Simulation summary

1. HfSi$_5$C$_6$ (space group R3, #146): PET-OMAD-S (machine-learned potential) (remark: without LO-TO splitting) highest zone-center phonon frequency 847 cm⁻¹
2. AlB2-type TiB$_2$: MACE-MPA-0 (machine-learned potential) (remark: without LO-TO splitting) highest zone-center phonon frequency 860 cm⁻¹
3. Pb$_2$Sn$_2$CGe$_3$ (space group R3m, #160): PET-OMat-S (machine-learned potential) (remark: without LO-TO splitting) highest zone-center phonon frequency 481 cm⁻¹
4. CdZnIn4O8 (space group F-43m): SevenNet-0 (machine-learned potential) (remark: without LO-TO splitting) highest zone-center phonon frequency 587 cm⁻¹